First-principles data

CsAg3TiS4 (P-43m)
functional: an optimally tuned hybrid (PBE-based)
tuned short-range Fock exchange fraction α: 24.8 %
position variance ⟨r²⟩ − ⟨r⟩² of the tuning Wannier function: 2.69 Å²

K<sub>3</sub>NaS<sub>2</sub> (P-4m2, no. 115)
functional: G₀W₀@r2SCAN
minimum direct gap from r²SCAN-based G₀W₀: 4.37 eV
difference between the direct and fundamental band gaps (G0W0 from r2SCAN): 0.11 eV